Calculated properties

Within DFT-PBEsol, As substituting for Ge in diamond-cubic Ge (space group Fd-3m) (3.12% As) is found to have a density of states within about 0.4 eV of the Fermi level of 0.186 states/eV per atom. Within DFT-PBE, a (11-20) slab of LuF3 (space group No. 164) (3.9-Å-thick slab) is found to have a surface energy of 0.14 J/m². Within DFT-PBE, AlGa2AsSb2 (space group No. 8) is found to have a lattice constant a of 15.93 Å, a lattice constant b of 4.283 Å, a lattice constant c of 10.21 Å, a density of 4.810 g/cm³, a mean distance to the nearest neighbour of 2.578 Å and a β of the conventional cell of 105.9 °. Nb2W2S3Se4Te (space group Cm) was studied in rev-vdW-DF2, where its formation energy equals -0.78 eV per atom. Within DFT-r2SCAN, a (11-20) slab of NbHfC2 (space group No. 187) (9.6-Å-thick slab) is found to have a surface energy of 3.52 J/m². NbO (space group Pm-3m) was studied in r2SCAN+rVV10, where its density of states within about 0.4 eV of the Fermi level equals 0.359 states/eV per atom. A (100) slab of NiSi2 (space group No. 140) (8.2-Å-thick slab) was studied in DFT-PBEsol, where its surface energy equals 1.51 J/m². A Te dopant on a Cl site (Te_Cl) in NaCl-type CsCl (1 out of 16) was studied in DFT-PBEsol, where its net spin moment of the cell equals 1 μB and its largest spin moment on one atom equals 0.344 μB. The (010) surface of TiGeO4 (space group Cmmm) (6.4 Å film) was studied in DFT (LDA), where its ionization energy equals 8.03 eV. Within DFT-PBEsol, MoWB2 (space group No. 119) is found to have a bulk modulus of 344 GPa. The (001) surface of Mo (space group Im-3m) (6.3 Å film) was studied in DFT-PBEsol, where its work function equals 3.94 eV. In the lab, it shows a work function of 4.5 eV (single crystal, (001) face, thermionic emission). Within PET-MAD-S 1.6 (machine-learned potential), Zr2SiGe (space group No. 31) is found to have a volume of 18.2 Å³ per atom. AlNb4TiC2 (space group No. 187) was studied in vdW-DF-cx, where its density of states within about 0.2 eV of the Fermi level equals 0.788 states/eV per atom. Ti2PbBaO6 (space group No. 123) was studied in DFT-PBEsol, where its calculated band gap equals 1.87 eV. Within DFT-PBE, a neutral In-on-Al antisite (In_Al) in AlIn2Sc2N5 (space group No. 160) (pure-element reservoirs, 40-atom supercell) (remark: doubtful: it includes the strain energy of another functional's geometry) is found to have a formation energy of 3.44 eV. The (11-20) surface of Ga2AlPSb2 (space group P3m1) (6.3 Å film) was studied in DFT-PBE (remark: doubtful: the gap is so narrow that the bands may be crossed or inverted), where its calculated band gap equals 0.11 eV.